Simulation summary

Task: estimate the GW (G0W0@PBE) result for ordered SnS0.5Se0.5 (Pmn2_1) (-1% biaxial strain in the (010) plane).
Answer: calculated direct gap Eg,dir 1.040 eV

Q: What does DFT (PBEsol) give for SC16 gallium arsenide (Pa-3)?
A: The wavenumber of the lowest-lying optical phonon at the Brillouin zone centre (negative if imaginary) is 62.13 1/cm.